Calculations on Bi1 Ni6 Sb1 in Cmmm with PET-OMat-S (machine-learned potential) yield a formation energy of 0.03 eV per atom.
With WC, we obtain for ordered Rb0.5K0.5Se0.5S0.5 in P3m1 a formation energy of -0.93 eV per atom.
Calculations on Ge1 Se4 Zn2 in I-42m with DFT (r2SCAN) yield a formation energy of -0.61 eV per atom.
With DFT (PBEsol), we obtain for Be1 Cd3 Te4 in I-42m a formation energy of -0.36 eV per atom.
Calculations on Au2AgGa in P4/mmm with SCAN+rVV10 yield a formation energy of -0.10 eV per atom.
Calculations on ordered RbAgSe0.5Te0.5 in P-6m2 with vdW-DF3-opt2 yield a formation energy of -0.66 eV per atom.
Calculations on Ag1 F4 Lu1 in P4/mmm with DFT (r2SCAN) yield a formation energy of -3.30 eV per atom.
With r2SCAN+D4, we obtain for Ba1 Br2 O2 Sr1 Zn1 in Cm (remark: doubtful: it includes the strain energy of another functional's geometry) a formation energy of -2.49 eV per atom.
Calculations on ordered CuGe2Sb2.5As0.5 in Cm with DFT (r2SCAN) yield a formation energy of 0.05 eV per atom.
Calculations on Ga1 Hg1 Sb1 Te1 in R3m with DFT (PBEsol) yield a formation energy of -0.13 eV per atom.
Calculations on ordered Sr2ZnSb0.5As0.5Bi in Cm with DFT (r2SCAN) yield a formation energy of -0.96 eV per atom.
With PET-OMAD-S (machine-learned potential), we obtain for Be1 Cd2 S2 Se1 in Imm2 a formation energy of -0.66 eV per atom.
Calculations on H4 S1 Y2 in R-3m with RPA@r2SCAN yield a formation energy of -1.19 eV per atom.
With r2SCAN+D4, we obtain for barium thioaluminate in Cccm a formation energy of -1.80 eV per atom.
Calculations on Au3 B2 Ba1 in P6/mmm with r2SCAN+SOC yield a formation energy of 0.15 eV per atom.
With DFT (r2SCAN), we obtain for Fe1 Rh2 Zr3 in P4/mmm a formation energy of -0.58 eV per atom.
With BLYP, we obtain for ZrTiZn2Si4 in P4mm a formation energy of -0.18 eV per atom.
Calculations on Ba2CuZnO4 in P4/mmm with SevenNet-l3i5 (machine-learned potential) yield a formation energy of -1.76 eV per atom.
Calculations on K5AuI4 in C2/m with r2SCAN+SOC (remark: doubtful: it includes the strain energy of another functional's geometry) yield a formation energy of -1.48 eV per atom.
Calculations on Cs1 I6 La1 Tl2 in R3 with WC yield a formation energy of -1.44 eV per atom.
With rVV10, we obtain for ordered ReS0.75Se1.25 in P3m1 a formation energy of -0.15 eV per atom.
Calculations on ordered SnS0.4Se0.6 in R-3m with DFT (PBEsol) yield a formation energy of -0.45 eV per atom.
With SOGGA, we obtain for ordered Cs0.2K0.8H in C2/m (remark: doubtful: it includes the strain energy of another functional's geometry) a formation energy of -0.17 eV per atom.
With GAM, we obtain for B4 Ta3 in Immm a formation energy of -1.05 eV per atom.